Computed values

Si0.5Ge0.5(100)-(2×1), with one H on each dimer atom, reaction Si-H* + MoO2Cl2 → Si-(MoO2Cl2·H)*, 1.22 nm² cell
functional: r²SCAN+rVV10
remark: this method missed its lab check on barriers; one random arrangement of the alloy
activation barrier (from the adsorbed state): 0.65 eV
transition-state energy (relative to the separated reactants): 0.18 eV

bare TiN(100), reaction [C4H9S]* + Ru(cymene)(chd) → [C4H9S]Ru(cymene)* + chd (Ru(cymene)(chd) = (1,3-cyclohexadiene)(p-cymene)ruthenium) at a full inhibitor layer of butanethiol (bound by BuSH → C4H9S* + ½ H2; 5.6 per nm²), less one molecule per cell,, 1.78 nm² cell
functional: rev-vdW-DF2//r²SCAN+rVV10
remark: not checked against measurements; from a constrained structure, not a true saddle; its electronic state is in doubt; the reference layer relaxed to a lower form
transition-state energy (relative to the separated reactants): 3.96 eV
activation barrier (from the adsorbed state): 4.57 eV

hexagonal-phase La2O3(0001) hydroxylated to 10.0 OH groups/nm², reaction C6H6N* + H* → aniline at a full inhibitor layer of aniline (bound by aniline + OH* → C6H6N* + H2O; 3.3 per nm²), 1.20 nm² cell
functional: transition-state theory on optB88-vdW//r²SCAN+rVV10
remark: r2SCAN+rVV10 missed its lab check on layers' densities and losses; other bonds change too; the slab has a lower form; the surface has many forms, and lower ones may exist
Arrhenius activation energy of desorption of the gaseous product (250 °C): 0.97 eV
log10 of the rate constant of desorption of the gaseous product in s⁻¹ (250 °C): 8.6

clean Ru(0001), bis(cyclopentadienyl)cobalt adsorbed on a full inhibitor layer of aniline (bound by aniline → C6H6N* + ½ H2; 1.9 per nm²), less one molecule per cell,, 1.57 nm² cell, gas at 10 Pa
functional: transition-state theory on rev-vdW-DF2//r²SCAN+rVV10
remark: not checked against measurements; with estimated vibrations
log10 of the equilibrium fractional coverage by the intact molecule, ignoring reactions (250 °C): -0.7

clean W(110) vs. amorphous HfO2 with 6.7 OH/nm², initial uptake of tris(methylcyclopentadienyl)yttrium with no inhibitor, precursor at 10 Pa
functional: transition-state theory on rev-vdW-DF2//r²SCAN+rVV10 (no better than guessing on published processes)
remark: this method missed its lab check on sticking probabilities; first steps on ideal surfaces, not a film's selectivity; one patch of a glass that a learned potential made; this approach missed its lab check on selectivity; uptake on W(110) may be too high
log10 of the uptake rate on W(110) over that on HfO2 (150 °C): 0.0
log10 of the uptake rate on W(110) over that on HfO2 (250 °C): 0.0
log10 of the uptake rate on W(110) over that on HfO2 (350 °C): 0.4

clean Cu(111), hydridodimethylaluminium adsorbed on a full inhibitor layer of butanethiol (bound by BuSH → C4H9S* + ½ H2; 6.1 per nm²), less one molecule per cell,, 1.48 nm² cell, gas at 10 Pa
functional: transition-state theory on r²SCAN+rVV10
remark: not checked against measurements; with estimated vibrations
log10 of the equilibrium fractional coverage by the intact molecule, ignoring reactions (250 °C): 0.0

clean (010) surface of orthorhombic NiSi (Pnma, b < a and b < c), tetrakis(dimethylamido)hafnium adsorbed on a full inhibitor layer of aniline (bound by aniline → C6H6N* + H*; 2.7 per nm²), 1.13 nm² cell
functional: optB88-vdW//r²SCAN+rVV10
remark: not checked against measurements; the slab has a lower form
molecular adsorption energy (negative if bound): -1.32 eV

Mo(110)-(2×1)-O (0.5 ML, threefold hollow sites), reaction [C4H9S]* + Ru(tmm)(CO)3 → [C4H9S]Ru(tmm)(CO)2* + CO (Ru(tmm)(CO)3 = tricarbonyl(trimethylenemethane)ruthenium) at a full inhibitor layer of butanethiol (bound by BuSH → C4H9S* + ½ H2; 5.0 per nm²), 1.82 nm² cell, gas at 10 Pa
functional: transition-state theory on rev-vdW-DF2//r²SCAN+rVV10
remark: not checked against measurements; from a constrained structure, not a true saddle; the final products' energy is unknown; with estimated vibrations
log10 of the net rate per site in s⁻¹, ignoring competing reactions (150 °C): -37.0
log10 of the net rate per site in s⁻¹, ignoring competing reactions (250 °C): -30.2
log10 of the net rate per site in s⁻¹, ignoring competing reactions (350 °C): -25.5

disordered RuO2 layer on Ru(0001), with 3.8 OH per nm² (a model of ruthenium's native oxide), reaction O-H* + Ru(EtCp)2 → O-Ru(EtCp)* + EtCpH (Ru(EtCp)2 = bis(ethylcyclopentadienyl)ruthenium) at a full inhibitor layer of acetylacetone (enol) (bound by Hacac + OH* → C5H7O2* + H2O; 2.5 per nm²), 1.57 nm² cell
functional: r²SCAN+rVV10
remark: one patch of a glass that a learned potential made
Bader charge of the reacting O atom at the transition state: -0.96 e
Bader charge of the reacting H atom at the transition state: 0.36 e
Bader charge of the reacting Ru atom at the transition state: 0.86 e
Bader charge of the reacting C atom at the transition state: -0.14 e

amorphous SiO2 film surface with an areal OH density of 4.1/nm², (cyclopentadienyl)tris(dimethylamido)hafnium adsorbed on a full inhibitor layer of octylphosphonic acid (bound by OctPO3H2 + OH* → PC8H18O3* + H2O; 4.1 per nm²), less one molecule per cell,, 1.45 nm² cell
functional: HSE06-D3(BJ)//r²SCAN+rVV10
remark: not checked against measurements; one patch of a glass that a learned potential made; the reference layer relaxed to a lower form; the slab has a lower form
molecular adsorption energy (negative if bound): -0.80 eV

clean Co(0001), reaction CoCp(CO)2 → Co(C5H5)(CO)* + CO* (CoCp(CO)2 = dicarbonyl(cyclopentadienyl)cobalt) at a full inhibitor layer of acetylacetone (enol) (bound by Hacac → C5H7O2* + ½ H2; 2.7 per nm²), less one molecule per cell,, 1.47 nm² cell, gas at 10 Pa
functional: transition-state theory on optB88-vdW//r²SCAN+rVV10
remark: not checked against measurements; from a constrained structure, not a true saddle; with estimated vibrations
Arrhenius activation energy of the reaction from the adsorbed state (250 °C): 0.40 eV
log10 of the rate constant of the reaction from the adsorbed state in s⁻¹ (250 °C): 9.2
log10 of the forward rate per site in s⁻¹, ignoring the reverse reaction (250 °C): 4.2

a-MoO3 surface (4.1 OH nm⁻²) representing the native oxide of molybdenum, reaction O-H* + MoCl5 → O-MoCl4* + HCl at a full inhibitor layer of (dimethylamino)trimethylsilane (bound by SiMe3(NMe2) + H* → SiC3H9* + C2H7N; 2.7 per nm²), 1.46 nm² cell
functional: rev-vdW-DF2//r²SCAN+rVV10
remark: not checked against measurements; a product has no bond to the surface, and might desorb; a surface atom is drawn up, over an unknown barrier; an electron may have moved between the precursor and the surface; its electronic state is in doubt; may be too low, as electrons probably enter the slab's coarsely sampled conduction band; one patch of a glass that a learned potential made
reaction energy (from the separated reactants to the separated products): -0.75 eV